r2SCAN gives a neutral Al-on-As antisite (site 1 of 5) in Ga5Al2As5Sb2 [P1] (28-atom cell, from the pure elements) a formation energy of 2.38 eV.
r2SCAN predicts that a neutral native Al interstitial (Al_i) in Al5Ti2 [I4/mmm, no. 139] (Ti-rich limit, 35-atom supercell) has a formation energy of 3.22 eV.
SOGGA gives a neutral Mo vacancy (V_Mo) (8-fold site) in FeMo4Ta5 [P4/mmm, no. 123] (40-site supercell, all Δμ = 0 relative to the elemental phases) (remark: doubtful: it includes the strain energy of another functional's geometry) a formation energy of 3.88 eV.
PBEsol predicts that neutral antisite In on the Cu sublattice (In_Cu) in InCu4Ca [F-43m, no. 216] (24-site supercell, all Δμ = 0 relative to the elemental phases) has a formation energy of 0.09 eV.